DFT results

[rev-vdW-DF2] Y2Zr4Pt5Rh (space group I4/mmm) (remark: doubtful: it includes the strain energy of another functional's geometry): energy of mixing from YZr2Rh3 and YZr2Pt3 in the P4/mmm structure = -8.590 meV/atom